DFT results

We ran r2SCAN meta-GGA on SiO2 (C2/m, #12) and found that its electrons per atom (filled shells, Si 3p) is 0.9, its band centre from the valence band top (filled shells, Si 3p) is -4.53 eV, its electrons per atom (filled shells, O 2p) is 5.2 and its band centre from the valence band top (filled shells, O 2p) is -2.67 eV.

We ran r2SCAN meta-GGA on FeRh4Zn2Sn (P4/mmm, #123) and found that its electrons per atom (filled shells, Sn 5s) is 1.3, its band centre from the Fermi level (filled shells, Sn 5s) is -8.83 eV, its electrons per atom (filled shells, Sn 5p) is 2.8 and its band centre from the Fermi level (filled shells, Sn 5p) is -4.60 eV.

We ran r2SCAN+rVV10 on TlSrO2Br (P2_1/m, #11) and found that its electrons per atom (filled shells, Tl 6s) is 0.9, its band centre from the valence band top (filled shells, Tl 6s) is -4.87 eV, its electrons per atom (filled shells, Tl 6p) is 0.7, its band centre from the valence band top (filled shells, Tl 6p) is -2.32 eV, its electrons per atom (filled shells, Br 4p) is 5.6 and its band centre from the valence band top (filled shells, Br 4p) is -1.53 eV.

When GdYRh2Ga (Imm2, #44) is calculated with r2SCAN meta-GGA, the electrons per atom (filled shells, Rh 4d) is 8.4, the band centre from the Fermi level (filled shells, Rh 4d) is -2.55 eV, the electrons per atom (filled shells, Ga 4s) is 1.2, the band centre from the Fermi level (filled shells, Ga 4s) is -7.03 eV, the electrons per atom (filled shells, Ga 4p) is 2.2 and the band centre from the Fermi level (filled shells, Ga 4p) is -2.96 eV.

When AuAlSn (C2/m, #12) is calculated with r2SCAN meta-GGA, the electrons per atom (filled shells, Sn 5p) is 2.5 and the band centre from the Fermi level (filled shells, Sn 5p) is -3.28 eV.

We ran r2SCAN meta-GGA on Ce2US6 (Immm, #71) and found that its electrons per atom (filled shells, Ce 5d) is 2.0, its electrons per atom (filled shells, Ce 4f) is 1.1, its band centre from the valence band top (filled shells, Ce 4f) is -1.37 eV, its electrons per atom (filled shells, U 6d) is 2.3, its electrons per atom (filled shells, U 5f) is 2.9 and its band centre from the valence band top (filled shells, U 5f) is -0.93 eV.

When SrCu2Zn2 (I4/mmm, #139) is calculated with r2SCAN meta-GGA, the electrons per atom (filled shells, Cu 3d) is 9.8, the band centre from the Fermi level (filled shells, Cu 3d) is -3.09 eV, the electrons per atom (filled shells, Zn 3d) is 10 and the band centre from the Fermi level (filled shells, Zn 3d) is -7.44 eV.

We ran r2SCAN meta-GGA on Ca3PdSn3 (C2/m) and found that its electrons per atom (filled shells, Pd 4d) is 9.4, its band centre from the Fermi level (filled shells, Pd 4d) is -3.06 eV, its electrons per atom (filled shells, Sn 5s) is 1.6, its band centre from the Fermi level (filled shells, Sn 5s) is -7.33 eV, its electrons per atom (filled shells, Sn 5p) is 3.5 and its band centre from the Fermi level (filled shells, Sn 5p) is -2.12 eV.

When BaSrBiInO6 (P42/nnm) is calculated with r2SCAN meta-GGA, the electrons per atom (filled shells, In 5s) is 0.5, the band centre from the valence band top (filled shells, In 5s) is -5.22 eV, the electrons per atom (filled shells, In 5p) is 0.7, the band centre from the valence band top (filled shells, In 5p) is -2.95 eV, the electrons per atom (filled shells, O 2p) is 5.1 and the band centre from the valence band top (filled shells, O 2p) is -1.49 eV.

We ran r2SCAN+rVV10 on Na4HgI4 (I4/m, #87) and found that its electrons per atom (filled shells, Hg 5d) is 10, its band centre from the valence band top (filled shells, Hg 5d) is -4.63 eV, its electrons per atom (filled shells, I 5p) is 5.7 and its band centre from the valence band top (filled shells, I 5p) is -0.78 eV.

We ran r2SCAN meta-GGA on Y7Mg (Fm-3m, #225) and found that its electrons per atom (filled shells, Y 4d) is 2.1 and its band centre from the Fermi level (filled shells, Y 4d) is -0.86 eV.

When Ti3Mn3GeSi2 (P-62m, #189) is calculated with r2SCAN meta-GGA, the electrons per atom (filled shells, Ge 4p) is 3.4, the band centre from the Fermi level (filled shells, Ge 4p) is -3.69 eV, the electrons per atom (filled shells, Si 3p) is 3.3 and the band centre from the Fermi level (filled shells, Si 3p) is -3.28 eV.

We ran r2SCAN meta-GGA on Li3CuF7 (Cm, #8) and found that its electrons per atom (filled shells, Cu 3d) is 8.6, its band centre from the valence band top (filled shells, Cu 3d) is -4.05 eV, its electrons per atom (filled shells, F 2p) is 5.6 and its band centre from the valence band top (filled shells, F 2p) is -2.02 eV.

When Sr11InSb9 (Iba2, #45) is calculated with r2SCAN+rVV10, the electrons per atom (filled shells, In 5s) is 1.2, the band centre from the valence band top (filled shells, In 5s) is -5.96 eV, the electrons per atom (filled shells, In 5p) is 2.1, the electrons per atom (filled shells, Sb 5s) is 1.8, the band centre from the valence band top (filled shells, Sb 5s) is -8.45 eV and the electrons per atom (filled shells, Sb 5p) is 4.6.

When Hf2TaCo (P4/mmm, #123) is calculated with r2SCAN meta-GGA, the electrons per atom (filled shells, Hf 5d) is 3.1, the band centre from the Fermi level (filled shells, Hf 5d) is -2.22 eV, the electrons per atom (filled shells, Ta 5d) is 4.0, the band centre from the Fermi level (filled shells, Ta 5d) is -1.79 eV, the electrons per atom (filled shells, Co 3d) is 7.8 and the band centre from the Fermi level (filled shells, Co 3d) is -2.42 eV.

We ran r2SCAN+U+rVV10 on SrCa2MnCl8 (P2/m, #10) and found that its electrons per atom (filled shells, Mn 3d) is 5.2, its band centre from the valence band top (filled shells, Mn 3d) is -2.51 eV, its electrons per atom (filled shells, Cl 3p) is 5.8 and its band centre from the valence band top (filled shells, Cl 3p) is -1.84 eV.

We ran r2SCAN meta-GGA on GaSnO2 (R-3m, #166) and found that its electrons per atom (filled shells, Ga 4s) is 0.5, its band centre from the Fermi level (filled shells, Ga 4s) is -7.89 eV, its electrons per atom (filled shells, Ga 4p) is 0.7, its band centre from the Fermi level (filled shells, Ga 4p) is -5.76 eV, its electrons per atom (filled shells, Sn 5s) is 1.4 and its band centre from the Fermi level (filled shells, Sn 5s) is -6.73 eV.

When K2AgP4O12 (Cc, #9) is calculated with r2SCAN meta-GGA, the electrons per atom (filled shells, K 3p) is 6.0, the band centre from the valence band top (filled shells, K 3p) is -11.26 eV, the electrons per atom (filled shells, Ag 4d) is 9.4, the band centre from the valence band top (filled shells, Ag 4d) is -2.50 eV, the electrons per atom (filled shells, P 3p) is 1.1 and the band centre from the valence band top (filled shells, P 3p) is -6.22 eV.

When Rb2CuCl5 (I4mm) is calculated with r2SCAN+rVV10, the electrons per atom (filled shells, Rb 4p) is 6.0, the band centre from the valence band top (filled shells, Rb 4p) is -9.20 eV, the electrons per atom (filled shells, Cu 3d) is 9.3, the band centre from the valence band top (filled shells, Cu 3d) is -2.93 eV, the electrons per atom (filled shells, Cl 3p) is 5.5 and the band centre from the valence band top (filled shells, Cl 3p) is -2.08 eV.

We ran r2SCAN meta-GGA on CaPd2Si (Pnma, #62) and found that its electrons per atom (filled shells, Pd 4d) is 9.4, its band centre from the Fermi level (filled shells, Pd 4d) is -3.32 eV, its electrons per atom (filled shells, Si 3p) is 3.2 and its band centre from the Fermi level (filled shells, Si 3p) is -3.25 eV.

We ran r2SCAN meta-GGA on BaAg2Al2 (P4/nmm, #129) and found that its electrons per atom (filled shells, Ba 5p) is 6.0, its band centre from the Fermi level (filled shells, Ba 5p) is -13.46 eV, its electrons per atom (filled shells, Ag 4d) is 9.8, its band centre from the Fermi level (filled shells, Ag 4d) is -5.29 eV, its electrons per atom (filled shells, Al 3p) is 2.5 and its band centre from the Fermi level (filled shells, Al 3p) is -2.20 eV.

We ran r2SCAN meta-GGA on Ag3ScF7 (Cm, #8) and found that its electrons per atom (filled shells, Ag 4d) is 9.7, its band centre from the Fermi level (filled shells, Ag 4d) is -1.61 eV, its electrons per atom (filled shells, Sc 3d) is 1.0, its band centre from the Fermi level (filled shells, Sc 3d) is -4.55 eV, its electrons per atom (filled shells, F 2p) is 5.6 and its band centre from the Fermi level (filled shells, F 2p) is -3.98 eV.

When Cs2SnBr5Cl (I4mm) is calculated with r2SCAN+rVV10, the electrons per atom (filled shells, Cs 5p) is 6.0, the band centre from the valence band top (filled shells, Cs 5p) is -6.43 eV, the electrons per atom (filled shells, Sn 5s) is 1.1, the band centre from the valence band top (filled shells, Sn 5s) is -7.41 eV, the electrons per atom (filled shells, Sn 5p) is 1.9 and the electrons per atom (filled shells, Br 4p) is 5.4.

When Y4PI5 (C2/m, #12) is calculated with r2SCAN+rVV10, the electrons per atom (filled shells, Y 4d) is 2.2, the electrons per atom (filled shells, P 3p) is 3.8, the band centre from the Fermi level (filled shells, P 3p) is -3.76 eV, the electrons per atom (filled shells, I 5p) is 5.3 and the band centre from the Fermi level (filled shells, I 5p) is -4.97 eV.

When MoCrPt14 (P4/mmm) is calculated with r2SCAN meta-GGA, the electrons per atom (filled shells, Mo 4d) is 5.0, the band centre from the Fermi level (filled shells, Mo 4d) is -3.61 eV, the electrons per atom (filled shells, Cr 3d) is 4.9, the band centre from the Fermi level (filled shells, Cr 3d) is -2.12 eV, the electrons per atom (filled shells, Pt 5d) is 8.9 and the band centre from the Fermi level (filled shells, Pt 5d) is -3.55 eV.

We ran r2SCAN+rVV10 on C4H8Br2CdN8 (P2_1/c, #14) and found that its electrons per atom (filled shells, Cd 4d) is 10, its band centre from the valence band top (filled shells, Cd 4d) is -6.85 eV, its electrons per atom (filled shells, C 2p) is 2.0, its band centre from the valence band top (filled shells, C 2p) is -5.66 eV, its electrons per atom (filled shells, N 2p) is 4.0 and its band centre from the valence band top (filled shells, N 2p) is -4.54 eV.

When Co2TiGa (P4/mmm, #123) is calculated with r2SCAN meta-GGA, the electrons per atom (filled shells, Ga 4p) is 2.7 and the band centre from the Fermi level (filled shells, Ga 4p) is -3.83 eV.

When Ba3FeO5 (Pnma, #62) is calculated with r2SCAN+U, the electrons per atom (filled shells, Ba 5p) is 5.9, the band centre from the valence band top (filled shells, Ba 5p) is -11.38 eV, the electrons per atom (filled shells, Fe 3d) is 5.8, the band centre from the valence band top (filled shells, Fe 3d) is -5.40 eV, the electrons per atom (filled shells, O 2p) is 5.2 and the band centre from the valence band top (filled shells, O 2p) is -2.31 eV.

We ran r2SCAN meta-GGA on Rb2AgLuF6 (I4/m, #87) and found that its electrons per atom (filled shells, Lu 4f) is 14, its band centre from the valence band top (filled shells, Lu 4f) is -2.02 eV, its electrons per atom (filled shells, F 2p) is 5.7 and its band centre from the valence band top (filled shells, F 2p) is -3.76 eV.

When LaPt4Zn6 (P-6m2) is calculated with r2SCAN meta-GGA, the electrons per atom (filled shells, La 5d) is 2.3, the band centre from the Fermi level (filled shells, La 5d) is -2.69 eV, the electrons per atom (filled shells, La 4f) is 0.2, the band centre from the Fermi level (filled shells, La 4f) is -1.96 eV, the electrons per atom (filled shells, Pt 5d) is 9.3 and the band centre from the Fermi level (filled shells, Pt 5d) is -3.25 eV.

When Zr2TiIr3 (Immm, #71) is calculated with r2SCAN meta-GGA, the electrons per atom (filled shells, Zr 4d) is 3.0, the band centre from the Fermi level (filled shells, Zr 4d) is -2.74 eV, the electrons per atom (filled shells, Ti 3d) is 2.8, the band centre from the Fermi level (filled shells, Ti 3d) is -2.99 eV, the electrons per atom (filled shells, Ir 5d) is 8.0 and the band centre from the Fermi level (filled shells, Ir 5d) is -3.21 eV.

We ran r2SCAN meta-GGA on YNi3As2 (P-3m1, #164) and found that its electrons per atom (filled shells, Y 4d) is 2.3, its band centre from the Fermi level (filled shells, Y 4d) is -3.06 eV, its electrons per atom (filled shells, Ni 3d) is 8.9, its band centre from the Fermi level (filled shells, Ni 3d) is -2.13 eV, its electrons per atom (filled shells, As 4s) is 1.6 and its band centre from the Fermi level (filled shells, As 4s) is -12.45 eV.